Simulation summary

formula & space group & method & result \\
\hline
Y5RhAu9 & Cm & r2SCAN meta-GGA & bulk modulus B 108 GPa \\
LaWB4 & No. 55 & r2SCAN meta-GGA & V/N 11.6 Å^3/atom \\